Computed values

At the r2SCAN meta-GGA level, MgHfZn$_{17}$ (space group R3m) shows an imaginary part of the interband dielectric function at 3 eV of 22 and an imaginary part of the interband dielectric function at 5 eV of 4.0.
According to r2SCAN meta-GGA, LaY$_2$P$_3$ (space group Immm) has an imaginary part of the interband dielectric function at 3 eV of 8.7 and an imaginary part of the interband dielectric function at 5 eV of 9.0.
According to r2SCAN meta-GGA, Pd5Bi6 (space group Immm) has an imaginary part of the interband dielectric function at 3 eV of 13 and an imaginary part of the interband dielectric function at 5 eV of 8.8.
At the r2SCAN+rVV10 level, Y4Bi2SbAs (space group P2/m) shows an imaginary part of the interband dielectric function at 0.5 eV of 5.8, an imaginary part of the interband dielectric function at 0.75 eV of 1.9, an imaginary part of the interband dielectric function at 1 eV of 10, an imaginary part of the interband dielectric function at 1.25 eV of 15, an imaginary part of the interband dielectric function at 1.5 eV of 13 and an imaginary part of the interband dielectric function at 2 eV of 11.
According to r2SCAN meta-GGA, Mg$_6$PdGa (space group I4/mmm) has an imaginary part of the interband dielectric function at 0.5 eV of 77, an imaginary part of the interband dielectric function at 0.75 eV of 75, an imaginary part of the interband dielectric function at 1 eV of 52, an imaginary part of the interband dielectric function at 1.25 eV of 43, an imaginary part of the interband dielectric function at 1.5 eV of 38 and an imaginary part of the interband dielectric function at 2 eV of 18.
According to r2SCAN meta-GGA, NiCu$_3$Zn$_2$ (space group C2/m) has an imaginary part of the interband dielectric function at 0.5 eV of 94, an imaginary part of the interband dielectric function at 0.75 eV of 62, an imaginary part of the interband dielectric function at 1 eV of 34, an imaginary part of the interband dielectric function at 1.25 eV of 24, an imaginary part of the interband dielectric function at 1.5 eV of 20 and an imaginary part of the interband dielectric function at 2 eV of 13.
According to r2SCAN meta-GGA, Nb$_2$VRu$_5$ (space group Pbam) has an imaginary part of the interband dielectric function at 0.5 eV of 71, an imaginary part of the interband dielectric function at 0.75 eV of 56, an imaginary part of the interband dielectric function at 1 eV of 45, an imaginary part of the interband dielectric function at 1.25 eV of 35, an imaginary part of the interband dielectric function at 1.5 eV of 35 and an imaginary part of the interband dielectric function at 2 eV of 39.
At the r2SCAN meta-GGA level, Nb5Co (space group Cmmm) shows an imaginary part of the interband dielectric function at 0.5 eV of 114, an imaginary part of the interband dielectric function at 0.75 eV of 65, an imaginary part of the interband dielectric function at 1 eV of 50, an imaginary part of the interband dielectric function at 1.25 eV of 39, an imaginary part of the interband dielectric function at 1.5 eV of 35 and an imaginary part of the interband dielectric function at 2 eV of 29.